Q: What does TPSS give for RbNaMg2Sb2 (P4mm)?
A: The electron effective mass is 0.16 electron masses.